Calculated properties

MgV4Ru5 (space group P4/mmm) was studied in DFT-r2SCAN, where its rigidity modulus equals 106 GPa and its elastic modulus equals 273 GPa.
The (10-11) surface of Nb2CP MAX phase was studied in DFT-r2SCAN, where its specific surface energy equals 2.12 J m-2.
Within HSE06, on the structure from r2SCAN, CaFe2O4-type CaGa2O4 is found to have a HSE06 electronic dielectric constant of 3.80.
Cr8Ru (space group R-3) was studied in DFT-r2SCAN, where its bulk modulus B equals 128 GPa.
Y10Sn3Te3 (space group #189) was studied in r2SCAN+rVV10, for the best-conducting or the mean polarisation (remark: above a zero of ε1 at 0.90 eV that is too damped to count), where its lowest plasmon energy for the electric field along the most conductive direction or averaged over directions equals 14.41 eV.
Within DFT-r2SCAN, the (11-20) surface of 10H-SiC (space group #156) is found to have a specific surface energy of 3.07 J m-2. As measured, SiC (hexagonal, P63mc) has a mean surface energy of 3 J/m².
AgCdInSe3 (space group #20) was studied in DFT-r2SCAN, where its formation energy from the elements equals -0.61 eV per atom.
Within DFT-r2SCAN, the (10-10) surface of GdMn6Ge6 (space group #191) is found to have a specific surface energy of 1.31 J m-2.
Within DFT-r2SCAN, Cu2Zn (space group #164) is found to have a calculated density of 8.77 g/cc, a formation energy with respect to competing phases of 50 meV/atom, a cohesive energy of 3.12 eV per atom and a density of states at the Fermi energy of 0.26 per eV per atom.
Within DFT-r2SCAN, ScTi2N3 (space group #71) is found to have a calculated density of 5.02 g/cc, a formation energy with respect to competing phases of 19 meV/atom and a density of states at the Fermi energy of 0.34 per eV per atom.
CsLiCrO4 (space group #14) was studied in DFT-HSE06, where its birefringence Δn (λ = 193 nm, HSE06 bands) equals 0.106 and its HSE06 refractive index at 193 nm equals 2.13.
Ca2Mn3O8 (space group #12) (temperature: 300) was studied in Boltzmann equation in the hybrid HSE06 (remark: without scattering by spins), where its direction-averaged lattice thermal conductivity κ_lat at 300 K from the HSE06 phonon BTE equals 16.51 W/mK, its HSE06-BTE phonon thermal conductivity at 300 K, minimised over all directions equals 11.81 W/mK and its lattice thermal conductivity anisotropy ratio κ_max/κ_min at 300 K (BTE, HSE06) equals 1.74.
The (010) surface of ZrSb (space group #63) was studied in DFT-r2SCAN, where its electron work function equals 4.50 eV.
Within DFT-r2SCAN, the (105) surface of Tb3Ni4Si4 (space group Immm) (no spin) is found to have a specific surface energy of 1.59 J m-2.
Within DFT-r2SCAN, the (11-21) surface of HfRuGe (space group #189) is found to have a specific surface energy of 1.82 J m-2.
BiSbTe3 (space group P2/m) was studied in r2SCAN+rVV10, where its lattice thermal conductivity κ_a at 300 K from r2SCAN BTE calculations equals 1.87 W/mK, its κ_lat,b (300 K, BTE, r2SCAN) equals 1.77 W/mK, its r2SCAN BTE lattice thermal conductivity along c at 300 K equals 0.59 W/mK, its Λ_50 at 300 K (phonon BTE, r2SCAN) equals 31.0 nm, its isotopically pure average lattice thermal conductivity at 300 K (r2SCAN, BTE) equals 1.39 W/mK and its four-phonon (4ph) share of scattering among the phonons responsible for heat transport at 300 K from the Peierls–Boltzmann equation in r2SCAN equals 7.5 %. When BiSbTe3 (R-3m) is measured, the thermal conductivity is 0.6 W/(m K) (single crystal, in the basal plane, 298 K, lattice part, p-type) and the thermal conductivity is 1 W/(m K) (lattice part, p-type).
Ca8Ni (space group #225) was studied in Meep, on r2SCAN, where its extinction ratio of the wire grid at 193 nm equals 0.7 dB and its optical transmission through the wire-grid polarizer (WGP) at 193 nm equals 13 %.
Within r2SCAN+rVV10, the (0001) surface of Bi2Sb2S3 (space group #166) is found to have a specific surface energy of 0.18 J m-2.
NaTlS3 (space group #36) was studied in r2SCAN+rVV10, where its formation energy from the elements equals -0.48 eV per atom.
Within Meep, on r2SCAN with the gap of G0W0@r2SCAN, La6Al11TaO28 (space group #5) (gap: G0W0, wavelength: 193, period: 100, width: 30, height: 150) is found to have an extinction ratio of the wire grid at 193 nm of -0.1 dB and an optical transmission through the wire-grid polarizer (WGP) at 193 nm of 96 %.
PdSeO4 (space group #15) was studied in the Bethe-Salpeter equation (on r2SCAN's bands), where its BSE-calculated electron–hole binding energy of the lowest-lying spin-singlet exciton equals 1.865 eV, its energy of the lowest singlet exciton relative to the lowest triplet equals 707.4 meV, its f_osc (first bright exciton, optimal polarization) equals 0.5 per nm³, its total oscillator strength per unit volume of the lowest-energy bright exciton equals 0.16 per nm³, its splitting between the lowest singlet and the first non-dark singlet equals 1258 meV and its energy separation from S_1 to the first bright excitonic state equals 1279 meV.
CrSnAsO6 (space group #102) was studied in r2SCAN+U, where its bulk modulus B equals 227 GPa.
Within r2SCAN+U, La2FeGaO6 (space group #14) is found to have a magnetic moment of 0.00 μB/atom.
Within Boltzmann equation in r2SCAN+U, A-site-ordered perovskite YCu3Mn4O12 (space group #204) is found to have an off-diagonal share of the phonon thermal conductivity at 300 K in an r2SCAN+U BTE calculation of 6.00 % and a mean fractional linewidth ⟨Γ/ω⟩ at T = 300 K from the r2SCAN+U phonon Boltzmann equation of 1.40 %.
Sr2RhC2 (space group #164) was studied in DFT-r2SCAN, where its calculated density equals 4.79 g/cc, its formation energy with respect to competing phases equals -56 meV/atom, its cohesive energy equals 5.14 eV per atom and its density of states at the Fermi energy equals 0.56 per eV per atom.
Within r2SCAN+rVV10, FeSbSe (space group #14) is found to have a formation energy from the elements of -0.16 eV per atom.
CdZn3Se4 (space group #215) was studied in DFT-r2SCAN, where its calculated density equals 5.36 g/cc, its formation energy with respect to competing phases equals 14 meV/atom and its cohesive energy equals 2.76 eV per atom.
The (100) surface of monoclinic BaIrO3 (space group #12) was studied in DFT-r2SCAN, where its electron work function equals 2.97 eV.
Within DFT-r2SCAN, the (20-1) surface of ZnInGeAs3 (space group #8) is found to have a specific surface energy of 0.67 J m-2.
Within DFT-r2SCAN, ZnCN2 (space group #122) is found to have a r2SCAN-BTE phonon thermal conductivity at 300 K, maximised over all directions of 7.11 W/mK.
Mg2In2S5 (space group P-3m1) (temperature: 300) was studied in HSE06+D3, where its phonon thermal conductivity along c at 300 K from Boltzmann transport calculations with the HSE06 hybrid functional equals 1.84 W/mK.
Aurivillius-phase BaBi2Ta2O9 (space group #139) was studied in DFT-r2SCAN, where its magnetic moment equals 0.00 μB/atom.